Relaxed structures from a DFT study of the reaction Si* + 2 Ga(CH3)3(g) → [2 Ga in Si's place, with 2 CH3 adsorbed]* + Si(CH3)4(g) at a top Si atom (originally bonded to 4 O) on amorphous SiO2 with 1.4 free OH per nm²

They can include metastable forms and reference structures, such as a clean host or a free molecule. Learned potentials proposed many of the starting structures, and made any amorphous part.

A slab (C2Ga2H14O58Si28), relaxed in r2SCAN+rVV10 with the first 34 atoms held:
104
Lattice="12.0481 0 0 -0.1842 12.0409 0 0 0 30" pbc="T T F"
H 6.495 8.504 6
H 1.397 2.37 6.221
H 5.891 4.253 6.189
H 11.44 11.547 6.235
O 0.269 11.591 6.618
O 0.771 2.226 6.933
O 8.161 3.645 7.092
H 10.633 4.226 7.212
Si 6.606 3.958 7.436
Si 6.571 8.685 7.449
Si 0.771 0.764 7.654
O 7.192 10.182 7.744
H 2.94 4.14 7.884
Si 9.444 3.98 8.027
O 5.941 2.668 8.148
O 7.549 7.546 8.092
O 5.076 8.57 8.086
O 2.237 0.405 8.21
O 6.488 5.182 8.481
O 9.145 0.083 8.704
O 11.695 0.874 8.784
O 9.067 5.368 8.81
O 3.884 10.753 8.875
O 9.703 2.679 8.951
Si 7.654 6.183 8.968
Si 7.948 10.878 9.001
Si 3.326 0.06 9.346
Si 10.2 1.178 9.301
Si 4.285 9.267 9.312
O 8.806 9.659 9.647
O 2.968 8.441 9.835
O 6.863 11.426 10.101
O 5.329 9.28 10.562
O 2.308 11.819 10.685
Si 3.036 4.29 9.377
O 4.465 1.14 9.639
Si 5.363 2.461 9.621
O 3.06 5.879 9.577
O 4.418 3.698 10.024
O 1.815 3.623 10.223
O 6.706 2.32 10.513
O 7.297 6.428 10.522
Si 2.836 7.053 10.641
O 10.384 1.087 10.886
O 1.396 6.898 11.344
Si 9.119 9.433 11.265
O 9.076 3.204 11.616
O 11.744 3.242 11.717
O 4.087 7.113 11.685
O 10.574 9.991 11.706
Si 7.062 11.531 11.698
Si 7.67 2.45 11.77
Si 1.311 3.381 11.758
O 8.946 7.912 11.783
Si 10.447 2.337 11.937
Si 5.014 8.427 11.938
Si 7.626 6.976 12.004
Si 1.996 0.305 12.15
O 7.992 10.289 12.077
O 8.145 0.852 12.182
O 1.93 1.939 12.242
O 0.349 11.726 12.509
O 6.413 7.924 12.552
O 5.753 11.797 12.598
O 1.667 4.69 12.684
Si 0.994 6.23 12.788
O 4.216 9.416 12.905
O 6.796 2.978 12.974
Si 11.231 10.717 13.013
O 7.736 5.774 13.065
O 11.5 6.112 13.144
O 2.892 11.775 13.218
O 10.336 1.655 13.367
O 1.644 7.341 13.846
Si 9.1 0.624 13.91
Si 3.602 10.498 13.922
O 10.009 11.368 13.893
O -0.098 9.562 13.965
Si 5.995 12 14.252
O 7.582 11.653 14.409
Si 7.031 2.631 14.555
Si 7.914 5.338 14.643
Si 1.217 8.703 14.631
O 5.909 1.469 14.829
O 8.462 1.91 14.791
O 2.477 9.708 14.763
O 9.399 4.886 14.899
Ga 10.982 5.777 14.897
O 4.838 11.033 14.856
O 6.93 4.117 15.178
H 6.779 7.193 15.259
O 10.133 7.505 15.412
O 7.548 6.683 15.53
H 9.165 7.412 15.527
H 0.912 4.377 15.615
Ga 10.954 9.022 16.024
C 0.271 5.098 16.125
O 0.609 8.417 16.085
H 0.891 5.9 16.52
H 9.07 10.598 16.497
H 10.636 11.369 16.835
H 11.82 4.588 16.949
C 10.057 10.452 16.931
H 9.96 10.203 17.989

A slab (C2Ga2H14O58Si28), relaxed in r2SCAN+rVV10 with the first 34 atoms held:
104
Lattice="12.0481 0 0 -0.1842 12.0409 0 0 0 30" pbc="T T F"
H 6.495 8.504 6
H 1.397 2.37 6.221
H 5.891 4.253 6.189
H 11.44 11.547 6.235
O 0.269 11.591 6.618
O 0.771 2.226 6.933
O 8.161 3.645 7.092
H 10.633 4.226 7.212
Si 6.606 3.958 7.436
Si 6.571 8.685 7.449
Si 0.771 0.764 7.654
O 7.192 10.182 7.744
H 2.94 4.14 7.884
Si 9.444 3.98 8.027
O 5.941 2.668 8.148
O 7.549 7.546 8.092
O 5.076 8.57 8.086
O 2.237 0.405 8.21
O 6.488 5.182 8.481
O 9.145 0.083 8.704
O 11.695 0.874 8.784
O 9.067 5.368 8.81
O 3.884 10.753 8.875
O 9.703 2.679 8.951
Si 7.654 6.183 8.968
Si 7.948 10.878 9.001
Si 3.326 0.06 9.346
Si 10.2 1.178 9.301
Si 4.285 9.267 9.312
O 8.806 9.659 9.647
O 2.968 8.441 9.835
O 6.863 11.426 10.101
O 5.329 9.28 10.562
O 2.308 11.819 10.685
Si 3.034 4.289 9.375
O 4.465 1.141 9.639
Si 5.362 2.462 9.621
O 3.059 5.878 9.57
O 4.416 3.698 10.024
O 1.813 3.62 10.222
O 6.699 2.324 10.524
O 7.309 6.419 10.527
Si 2.84 7.051 10.637
O 10.383 1.084 10.886
O 1.398 6.891 11.337
Si 9.124 9.433 11.262
O 9.077 3.203 11.613
O 11.745 3.239 11.722
O 4.091 7.107 11.679
O 10.581 9.989 11.701
Si 7.063 11.527 11.697
Si 7.671 2.451 11.774
Si 1.312 3.376 11.757
O 8.954 7.913 11.781
Si 10.445 2.335 11.937
Si 5.014 8.424 11.937
Si 7.629 6.985 12.008
O 8.004 10.294 12.075
Si 2 0.3 12.152
O 8.14 0.852 12.186
O 1.929 1.934 12.243
O 6.419 7.938 12.531
O 0.356 11.713 12.518
O 5.752 11.785 12.597
O 1.672 4.684 12.683
Si 1 6.224 12.779
O 4.2 9.409 12.897
O 6.814 2.985 12.989
Si 11.231 10.711 13.012
O 7.752 5.801 13.086
O 11.506 6.107 13.131
O 2.896 11.772 13.22
O 10.33 1.651 13.367
O 1.65 7.337 13.835
Si 9.099 0.614 13.911
Si 3.599 10.489 13.921
O 10.011 11.363 13.892
O -0.116 9.547 13.975
Si 5.995 11.982 14.251
O 7.583 11.641 14.407
Si 7.037 2.612 14.565
Si 7.923 5.305 14.639
Si 1.218 8.689 14.63
O 5.91 1.453 14.827
O 8.466 1.891 14.808
O 9.41 4.817 14.839
O 2.465 9.708 14.761
Ga 10.974 5.739 14.868
O 4.835 11.021 14.857
O 6.935 4.094 15.204
O 10.117 7.464 15.392
O 7.524 6.637 15.534
H 9.154 7.374 15.542
H 0.73 4.18 15.688
Ga 10.942 8.999 15.967
C 0.253 5.066 16.111
O 0.598 8.389 16.076
H 1.016 5.811 16.328
H 7.026 6.477 16.338
H 9.041 10.554 16.443
H 10.596 11.329 16.818
C 10.023 10.406 16.889
H 11.811 4.777 17.042
H 9.913 10.139 17.941

A slab (C2Ga2H14O58Si28), relaxed in r2SCAN+rVV10 with the first 34 atoms held:
104
Lattice="12.0481 0 0 -0.1842 12.0409 0 0 0 30" pbc="T T F"
H 6.495 8.504 6
H 1.397 2.37 6.221
H 5.891 4.253 6.189
H 11.44 11.547 6.235
O 0.269 11.591 6.618
O 0.771 2.226 6.933
O 8.161 3.645 7.092
H 10.633 4.226 7.212
Si 6.606 3.958 7.436
Si 6.571 8.685 7.449
Si 0.771 0.764 7.654
O 7.192 10.182 7.744
H 2.94 4.14 7.884
Si 9.444 3.98 8.027
O 5.941 2.668 8.148
O 7.549 7.546 8.092
O 5.076 8.57 8.086
O 2.237 0.405 8.21
O 6.488 5.182 8.481
O 9.145 0.083 8.704
O 11.695 0.874 8.784
O 9.067 5.368 8.81
O 3.884 10.753 8.875
O 9.703 2.679 8.951
Si 7.654 6.183 8.968
Si 7.948 10.878 9.001
Si 3.326 0.06 9.346
Si 10.2 1.178 9.301
Si 4.285 9.267 9.312
O 8.806 9.659 9.647
O 2.968 8.441 9.835
O 6.863 11.426 10.101
O 5.329 9.28 10.562
O 2.308 11.819 10.685
Si 3.027 4.3 9.379
O 4.465 1.147 9.642
Si 5.361 2.472 9.626
O 3.021 5.886 9.615
O 4.414 3.712 10.016
O 1.812 3.614 10.217
O 6.692 2.371 10.544
O 7.331 6.419 10.532
Si 2.816 7.069 10.675
O 10.404 1.074 10.875
Si 9.122 9.466 11.263
O 1.391 6.905 11.426
O 9.121 3.206 11.603
O 4.077 7.138 11.708
O 10.561 10.069 11.665
Si 7.065 11.555 11.698
Si 7.702 2.463 11.772
O 11.785 3.225 11.753
Si 1.357 3.372 11.766
O 8.978 7.94 11.781
Si 10.478 2.316 11.916
Si 5.034 8.433 11.949
Si 7.678 6.98 12.005
O 8.157 0.867 12.148
O 7.976 10.295 12.079
Si 2.009 0.311 12.151
O 2.005 1.949 12.247
O 6.432 7.893 12.548
O 0.326 11.828 12.485
O 5.765 11.848 12.609
O 1.744 4.673 12.694
Si 1.051 6.198 12.875
O 6.906 3.015 13.02
O 4.29 9.431 12.95
Si 11.281 10.727 12.979
O 7.87 5.804 13.088
O 2.879 11.743 13.221
O 10.353 1.621 13.335
O 11.594 5.956 13.354
O 0.078 9.532 13.689
Si 9.164 0.585 13.94
O 1.673 7.311 13.935
O 10.071 11.339 13.925
Si 3.625 10.502 13.955
Si 6.211 0.009 14.261
O 7.613 11.667 14.393
H 0.204 2.665 14.469
Si 7.177 2.663 14.592
Si 1.205 8.751 14.593
Si 7.897 5.558 14.725
O 8.582 1.89 14.846
Ga 11.076 4.937 14.822
H 6.557 7.332 14.834
O 2.52 9.689 14.803
O 6.018 1.524 14.863
O 4.851 11.106 14.869
O 7.195 4.14 15.23
O 9.417 5.593 15.208
C 11.87 3.238 15.307
O 7.036 6.746 15.426
H 11.128 2.635 15.828
H 0.642 3.459 15.992
O 0.539 8.528 16.035
H 9.084 9.216 15.994
O 11.711 6.017 16.4
H 0.624 6.123 16.416
Ga 11.016 7.727 16.358
C 9.378 8.578 16.83
H 8.596 7.85 17.021
H 9.556 9.209 17.702

A slab (C2Ga2H14O58Si28), relaxed in r2SCAN+rVV10 with the first 34 atoms held:
104
Lattice="12.0481 0 0 -0.1842 12.0409 0 0 0 30" pbc="T T F"
H 6.495 8.504 6
H 1.397 2.37 6.221
H 5.891 4.253 6.189
H 11.44 11.547 6.235
O 0.269 11.591 6.618
O 0.771 2.226 6.933
O 8.161 3.645 7.092
H 10.633 4.226 7.212
Si 6.606 3.958 7.436
Si 6.571 8.685 7.449
Si 0.771 0.764 7.654
O 7.192 10.182 7.744
H 2.94 4.14 7.884
Si 9.444 3.98 8.027
O 5.941 2.668 8.148
O 7.549 7.546 8.092
O 5.076 8.57 8.086
O 2.237 0.405 8.21
O 6.488 5.182 8.481
O 9.145 0.083 8.704
O 11.695 0.874 8.784
O 9.067 5.368 8.81
O 3.884 10.753 8.875
O 9.703 2.679 8.951
Si 7.654 6.183 8.968
Si 7.948 10.878 9.001
Si 3.326 0.06 9.346
Si 10.2 1.178 9.301
Si 4.285 9.267 9.312
O 8.806 9.659 9.647
O 2.968 8.441 9.835
O 6.863 11.426 10.101
O 5.329 9.28 10.562
O 2.308 11.819 10.685
Si 2.948 4.313 9.369
Si 5.323 2.521 9.628
O 2.966 5.898 9.61
O 4.472 1.154 9.652
O 4.322 3.721 9.991
O 1.724 3.643 10.219
O 7.367 6.415 10.543
O 6.577 2.65 10.639
Si 2.818 7.078 10.68
O 10.487 1.095 10.868
Si 9.114 9.51 11.288
O 9.15 3.26 11.525
O 1.404 6.932 11.453
Si 7.726 2.507 11.737
O 4.086 7.146 11.706
Si 7.087 11.62 11.673
O 8.134 0.935 11.817
Si 1.354 3.378 11.79
O 8.993 7.975 11.795
O 10.523 10.145 11.781
Si 10.447 2.328 11.903
O 11.788 3.207 11.893
Si 5.059 8.432 11.949
Si 7.716 6.983 12.014
O 7.955 10.329 12.086
Si 2.046 0.324 12.159
O 2.05 1.963 12.235
O 6.449 7.871 12.549
O 0.361 11.863 12.542
O 5.816 11.93 12.636
O 1.781 4.68 12.703
Si 1.111 6.213 12.9
O 4.356 9.446 12.967
O 7.94 5.82 13.118
Si 11.347 10.744 13.062
O 7.196 2.92 13.175
O 2.931 11.753 13.218
O 10.193 1.622 13.315
O 11.659 5.989 13.397
O 0.173 9.523 13.676
O 1.765 7.311 13.958
Si 3.696 10.527 13.962
Si 9.335 0.569 14.23
O 10.27 11.378 14.174
Si 6.29 0.065 14.264
O 7.723 11.733 14.312
H -0.006 2.547 14.46
Si 1.287 8.753 14.606
Si 7.412 2.621 14.754
Ga 11.158 4.948 14.84
Si 8.008 5.582 14.757
O 2.595 9.709 14.822
H 6.588 7.288 14.864
O 4.93 11.15 14.867
O 6.189 1.531 14.99
O 8.77 1.804 15.22
O 9.534 5.702 15.229
C 11.91 3.222 15.297
O 7.419 4.131 15.319
O 7.095 6.729 15.458
H 0.836 3.422 15.749
H 11.271 2.748 16.041
O 0.589 8.526 16.032
H 9.052 9.028 16.129
O 11.843 5.978 16.428
H 0.753 6.099 16.423
Ga 11.098 7.669 16.386
C 9.473 8.477 16.971
H 8.758 7.725 17.291
H 9.7 9.179 17.774
